{"formula": "Si1 Ti1 Zr1", "sg": "I4/mmm", "xc": "MACE-MPA-0 (machine-learned potential)", "shear modulus (Hill average) [GPa]": 76.79, "Young's modulus (Hill average) [GPa]": 192.9, "elastic constant C11 [GPa]": 183.9, "elastic constant C12 [GPa]": 106.7, "elastic constant C13 [GPa]": 86.19, "elastic constant C33 [GPa]": 269.7}
{"formula": "BaSrZnO2Br2", "sg": "Cm", "xc": "PBEsol", "shear modulus (Hill average) [GPa]": 18.64, "Young's modulus (Hill average) [GPa]": 48.60, "highest zone-centre vibration of the computed cell [cm⁻¹]": 681.5, "energy of mixing from Ba2ZnO2Br2 and Sr2ZnO2Br2 in the C2/m structure [meV/atom]": 5.709, "Poisson's ratio (Hill average)": 0.303, "longitudinal speed of sound in a polycrystal [km/s]": 3.624}